compound  space group  system  theory  result  measured
MgTiTa2N4  P-3m1  -  DFT-r2SCAN  density 10.05 g/cm^3; energy relative to the most stable decomposition products 34 meV per atom; energy of cohesion 6.69 eV atom⁻¹; total DOS at the Fermi energy 0.14 per eV per atom  -
Ag4 C2 Si1 Ti4  P63/mmc  NM calculation  DFT-r2SCAN  density 6.96 g/cm^3; energy of cohesion 5.06 eV atom⁻¹; total DOS at the Fermi energy 0.395 per eV per atom  -
Cs1 In2 Te4  I422  -  r2SCAN+rVV10  density 4.93 g/cm^3; energy relative to the most stable decomposition products 144 meV per atom; energy of cohesion 2.83 eV atom⁻¹; total DOS at the Fermi energy 0.92 per eV per atom  -
Al2 Ho5 Ir2 Tm3  F-43m  -  DFT-r2SCAN  density 9.93 g/cm^3; energy relative to the most stable decomposition products 6 meV per atom; total DOS at the Fermi energy 0.53 per eV per atom  -
V2O5·3H2O  P1  -  r2SCAN+rVV10  density 2.48 g/cm^3; energy relative to the most stable decomposition products 27 meV per atom; energy of cohesion 4.58 eV atom⁻¹  V2O5(H2O)3 (navajoite): density 2.56 g/cm³
Co1 Y1  R-3m  -  DFT-r2SCAN  density 5.36 g/cm^3; energy relative to the most stable decomposition products -20 meV per atom; energy of cohesion 4.54 eV atom⁻¹; total DOS at the Fermi energy 0.58 per eV per atom  -
C3 Ta3 W4  P-3m1  -  DFT-r2SCAN  density 16.32 g/cm^3; energy relative to the most stable decomposition products 265 meV per atom; energy of cohesion 8.01 eV atom⁻¹; total DOS at the Fermi energy 0.45 per eV per atom  -
CsTiNb2W8Si22N44  Pm  -  DFT-r2SCAN  density 4.85 g/cm^3; energy relative to the most stable decomposition products 25 meV per atom; energy of cohesion 6.21 eV atom⁻¹; total DOS at the Fermi energy 0.07 per eV per atom  -
ZnIn11N12  P31m  -  DFT-r2SCAN  density 6.77 g/cm^3; energy relative to the most stable decomposition products 59 meV per atom; energy of cohesion 3.58 eV atom⁻¹; total DOS at the Fermi energy 0.21 per eV per atom  -
LuNi3Cu2  R3m  -  DFT-r2SCAN  density 10.22 g/cm^3; energy relative to the most stable decomposition products 18 meV per atom; energy of cohesion 4.60 eV atom⁻¹; total DOS at the Fermi energy 0.52 per eV per atom  -
Ac1 In1 O3  R3c  -  DFT-r2SCAN  density 8.82 g/cm^3; energy relative to the most stable decomposition products 21 meV per atom; energy of cohesion 5.66 eV atom⁻¹  -
MgHfN2  P3m1  -  DFT-r2SCAN  density 7.71 g/cm^3; energy relative to the most stable decomposition products 109 meV per atom; energy of cohesion 5.98 eV atom⁻¹  -
Al1 Hf3 Si2  Cmcm  -  DFT-r2SCAN  density 9.74 g/cm^3; energy relative to the most stable decomposition products 25 meV per atom; energy of cohesion 6.08 eV atom⁻¹; total DOS at the Fermi energy 0.42 per eV per atom  -
SnO2  Pbca  -  r2SCAN+rVV10  density 6.66 g/cm^3; energy relative to the most stable decomposition products 68 meV per atom; energy of cohesion 4.94 eV atom⁻¹  SnO2 (P42/mnm): density 7 g/cm³ (288 to 298 K); SnO2 (tetragonal, P42/mnm): cohesive energy 4.77 eV per atom (atomization enthalpy at 298 K, thermochemical cycle)
Cu11 Ge3 Ni1 Sb1  P21/m  -  DFT-HSE06  density 8.71 g/cm^3; energy relative to the most stable decomposition products 32 meV per atom  -
Ca2 Sn1 Te3  I4/mmm  -  DFT-r2SCAN  density 4.92 g/cm^3; energy relative to the most stable decomposition products 14 meV per atom; energy of cohesion 3.73 eV atom⁻¹  -
Al1 Cs4 In3 P8 Si2  C2  -  r2SCAN+rVV10  density 4.01 g/cm^3; energy relative to the most stable decomposition products 2 meV per atom; energy of cohesion 3.49 eV atom⁻¹  -
B1 Ni1 W1  P-62m  -  DFT-r2SCAN  density 13.65 g/cm^3; energy relative to the most stable decomposition products 108 meV per atom; energy of cohesion 6.55 eV atom⁻¹; total DOS at the Fermi energy 0.58 per eV per atom  -
Al2 Li2 Pt1  R-3m  -  DFT-r2SCAN  density 6.11 g/cm^3; energy relative to the most stable decomposition products -18 meV per atom; energy of cohesion 3.94 eV atom⁻¹; total DOS at the Fermi energy 0.24 per eV per atom  -
As7 Cr8 O48 Pa1 Sn7 Ti1  C2  -  r2SCAN+U  density 6.17 g/cm^3; energy relative to the most stable decomposition products 39 meV per atom  -
Cs3 Pd4 Sn2  P-6  -  r2SCAN+rVV10  density 5.00 g/cm^3; energy relative to the most stable decomposition products 168 meV per atom; energy of cohesion 3.22 eV atom⁻¹; total DOS at the Fermi energy 0.70 per eV per atom  -
Mg1 O3 Sn2  Pnma  -  DFT-r2SCAN  density 5.47 g/cm^3; energy relative to the most stable decomposition products 98 meV per atom; energy of cohesion 4.60 eV atom⁻¹  -
Al12 Ga6 Ti6 V1 Zn3  R-3  -  DFT-r2SCAN  density 5.01 g/cm^3; energy relative to the most stable decomposition products 46 meV per atom; energy of cohesion 3.85 eV atom⁻¹; total DOS at the Fermi energy 0.45 per eV per atom  -
Cs2 Ga7 Te1  P63mc  -  r2SCAN+rVV10  density 5.11 g/cm^3; energy relative to the most stable decomposition products -1 meV per atom; energy of cohesion 2.92 eV atom⁻¹; total DOS at the Fermi energy 0.17 per eV per atom  -